Simulation summary

formula, symmetry, theory, result
KRbCl2F2, "Cmcm, orthorhombic", HSE06, volume 24.4 Å³/atom
Zn2Si2P2SbAs, "P1, triclinic", r2SCAN, average distance between Sb and its 4 nearest neighbours 2.565 Å
AuGaS2, "I-42m, tetragonal", PBEsol, B0 34 GPa
ScGaAl2N4, "Cmmm, orthorhombic", PBEsol, conduction-band effective mass 0.52 m0